[PBEsol (partly with r2SCAN force constants) + T-matrix and Boltzmann transport] aluminum antimonide, B_Sb defect, defect charge -2, concentration 1e20 cm⁻³, carrier-phonon scattering not included (remark: the same calculation in r2SCAN missed its lab check on dopants that give free carriers): LTC at 300 K with the defect modelled solely by its mass difference ΔM = 26.3 W/(m·K)